Computed values

| compound | system | theory | remark | result |
|---|---|---|---|---|
| pristine Co(0001) | surface Co atom (bonded to 9 Co, and to C and 2 Co of the adsorbate; 0.1 Å above the adsorbate-free surface's top heavy atom) beside the adsorbed product of the step CCTBA → CO* + C11H10Co2O5* (CCTBA dissociates at its Co-C bond), adsorbed at a surface density of 1.19 × 10¹⁴ per cm² | RPBE ΔSCF on r2SCAN+rVV10 geometries | its lab check passed, but had no case like this; the product may have lower forms; about the mean of a spin-split line | core-level Co 2p3/2 binding-energy shift (relative to the substrate's own line) -0.07 eV |
| bare, unpassivated (-111) surface of the monoclinic polymorph of ZrO2 | Co atom (bonded to 5 C and Co; one of 2 alike) of intact adsorbed dicobalt hexacarbonyl tert-butylacetylene, adsorbed at a surface density of 0.75 × 10¹⁴ per cm² | r2SCAN ΔSCF on r2SCAN+rVV10 geometries | not checked against measurements; at best metastable, as a reacted form is lower; less sure for a transition metal in a compound | core-level Co 2p3/2 binding-energy shift (relative to Co bonded to 5 C and Co in gaseous CCTBA) -1.38 eV; initial-state part of the Co 2p3/2 shift (relative to Co bonded to 5 C and Co in gaseous CCTBA) -0.49 eV; final-state (screening) part of the Co 2p3/2 shift (relative to Co bonded to 5 C and Co in gaseous CCTBA) -0.89 eV |
| bare RuAl (110) substrate | Co atom (bonded to 5 C, and to 2 Al and 2 Ru of the surface) of intact adsorbed CoCp2, adsorbed at a surface density of 1.00 × 10¹⁴ per cm² | PBEsol ΔSCF on r2SCAN+rVV10 geometries | not checked against measurements; partly dissociated, with a bond stretched by over 18%; may be in another magnetic state; at best metastable, as a reacted form is lower; less sure for a transition metal in a compound | core-level Co 2p3/2 binding-energy shift (relative to Co bonded to 7 C in gaseous CoCp(CO)2, after adding the adsorbate-free surface's work function) -3.66 eV |
| clean Si-Co-Si trilayer-terminated CoSi2(111) | surface Co atom (bonded to 7 Si, and to I of the adsorbate; 0.5 Å below the adsorbate-free surface's top heavy atom; one of 2 alike) beside intact adsorbed HfI4, adsorbed at a surface density of 0.91 × 10¹⁴ per cm² | PBEsol ΔSCF on r2SCAN+rVV10 geometries | its lab check passed, but had no case like this; at best metastable, as a reacted form is lower | core-level Co 2p3/2 binding-energy shift (relative to the substrate's own line) -0.23 eV |
| pristine Al(111) | Co atom (in C11H10Co2O5; bonded to 5 C, and to Al of the surface) of the adsorbed product of the step CCTBA → CO* + C11H10Co2O5* (CCTBA dissociates at its Co-C bond), adsorbed at a surface density of 0.91 × 10¹⁴ per cm² | r2SCAN ΔSCF on r2SCAN+rVV10 geometries | not checked against measurements; the product may have lower forms; less sure for a transition metal in a compound | core-level Co 2p3/2 binding-energy shift (relative to Co bonded to 5 C and Co in gaseous CCTBA, after adding the adsorbate-free surface's work function) -2.39 eV; initial-state part of the Co 2p3/2 shift (relative to Co bonded to 5 C and Co in gaseous CCTBA, after adding the adsorbate-free surface's work function) -0.22 eV; final-state (screening) part of the Co 2p3/2 shift (relative to Co bonded to 5 C and Co in gaseous CCTBA, after adding the adsorbate-free surface's work function) -2.17 eV |
| pristine Mo(110) | Co atom (in C11H10Co2O5; bonded to 4 C and Co, and to 2 Mo of the surface) of the adsorbed product of the step CCTBA → CO* + C11H10Co2O5* (CCTBA dissociates at its Co-C bond), adsorbed at a surface density of 0.89 × 10¹⁴ per cm² | RPBE ΔSCF on r2SCAN+rVV10 geometries | not checked against measurements; the product may have lower forms; less sure for a transition metal in a compound | core-level Co 2p3/2 binding-energy shift (relative to Co bonded to 5 C and Co in gaseous CCTBA, after adding the adsorbate-free surface's work function) -3.28 eV |